First-principles data

[r2SCAN] monoclinic Sc2V3Si4 in P21/c: states at the Fermi level per eV per atom of its element (Sc 3d) = 0.45, states at the Fermi level per eV per atom of its element (V 3d) = 0.86, states at the Fermi level per eV per atom of its element (Si 3p) = 0.088
[r2SCAN] orthorhombic Zr2CuSi4 in Cmcm: states at the Fermi level per eV per atom of its element (Zr 4d) = 0.49, states at the Fermi level per eV per atom of its element (Cu 3d) = 0.10, states at the Fermi level per eV per atom of its element (Si 3p) = 0.16
[r2SCAN] NbVB in I4/mmm: states at the Fermi level per eV per atom of its element (Nb 4d) = 0.48, states at the Fermi level per eV per atom of its element (V 3d) = 0.63, states at the Fermi level per eV per atom of its element (B 2p) = 0.13
[r2SCAN] hexagonal Ca2YZn6 in P6/mmm: states at the Fermi level per eV per atom of its element (Ca 3d) = 0.82, states at the Fermi level per eV per atom of its element (Y 4d) = 1.48, states at the Fermi level per eV per atom of its element (Zn 3d) = 0.009
[r2SCAN+rVV10] Sr4Zn3Sb8 in I-42m: states at the Fermi level per eV per atom of its element (Sr 4d) = 0.30, states at the Fermi level per eV per atom of its element (Zn 3d) = 0.025, states at the Fermi level per eV per atom of its element (Sb 5s) = 0.034, states at the Fermi level per eV per atom of its element (Sb 5p) = 0.82
[r2SCAN+U] TlCr2OsO8 in Cmmm: states at the Fermi level per eV per atom of its element (Tl 6s) = 0.052, states at the Fermi level per eV per atom of its element (Tl 6p) = 0.036, states at the Fermi level per eV per atom of its element (Cr 3d) = 0.25, states at the Fermi level per eV per atom of its element (Os 5d) = 1.32, states at the Fermi level per eV per atom of its element (O 2p) = 0.20
[r2SCAN] orthorhombic Ti2MoGa3 in Cmmm: states at the Fermi level per eV per atom of its element (Ti 3d) = 0.57, states at the Fermi level per eV per atom of its element (Mo 4d) = 0.43, states at the Fermi level per eV per atom of its element (Ga 4s) = 0.007, states at the Fermi level per eV per atom of its element (Ga 4p) = 0.077
[r2SCAN] hexagonal CaAgSn in P-6m2: states at the Fermi level per eV per atom of its element (Ca 3d) = 0.18, states at the Fermi level per eV per atom of its element (Ag 4d) = 0.032, states at the Fermi level per eV per atom of its element (Sn 5s) = 0.015, states at the Fermi level per eV per atom of its element (Sn 5p) = 0.35
[r2SCAN] orthorhombic Ce3Pb5Sn2 in Cmmm: states at the Fermi level per eV per atom of its element (Ce 5d) = 0.39, states at the Fermi level per eV per atom of its element (Ce 4f) = 0.54, states at the Fermi level per eV per atom of its element (Pb 6s) = 0.039, states at the Fermi level per eV per atom of its element (Pb 6p) = 0.37, states at the Fermi level per eV per atom of its element (Sn 5s) = 0.035, states at the Fermi level per eV per atom of its element (Sn 5p) = 0.26
[r2SCAN] orthorhombic LaPtGe2 in Immm: states at the Fermi level per eV per atom of its element (La 5d) = 0.37, states at the Fermi level per eV per atom of its element (La 4f) = 0.080, states at the Fermi level per eV per atom of its element (Pt 5d) = 0.16, states at the Fermi level per eV per atom of its element (Ge 4s) = 0.028, states at the Fermi level per eV per atom of its element (Ge 4p) = 0.24
[r2SCAN] orthorhombic MnPd5In2 in Fmmm: states at the Fermi level per eV per atom of its element (Mn 3d) = 0.14, states at the Fermi level per eV per atom of its element (Pd 4d) = 0.22, states at the Fermi level per eV per atom of its element (In 5s) = 0.051, states at the Fermi level per eV per atom of its element (In 5p) = 0.36
[r2SCAN] monoclinic Ti45Se16 in C2/m: states at the Fermi level per eV per atom of its element (Ti 3d) = 0.89, states at the Fermi level per eV per atom of its element (Se 4p) = 0.035
[r2SCAN] monoclinic Na2Cu2Se3 in C2/m: states at the Fermi level per eV per atom of its element (Cu 3d) = 0.63, states at the Fermi level per eV per atom of its element (Se 4p) = 0.78
[r2SCAN] Hf2Cu in C2/m: states at the Fermi level per eV per atom of its element (Hf 5d) = 0.91, states at the Fermi level per eV per atom of its element (Cu 3d) = 0.097
[r2SCAN] cubic La4MgCo in F-43m: states at the Fermi level per eV per atom of its element (La 5d) = 0.96, states at the Fermi level per eV per atom of its element (La 4f) = 0.083, states at the Fermi level per eV per atom of its element (Co 3d) = 0.58
[r2SCAN] monoclinic Mg2CuGa in P21/m: states at the Fermi level per eV per atom of its element (Cu 3d) = 0.065, states at the Fermi level per eV per atom of its element (Ga 4s) = 0.056, states at the Fermi level per eV per atom of its element (Ga 4p) = 0.51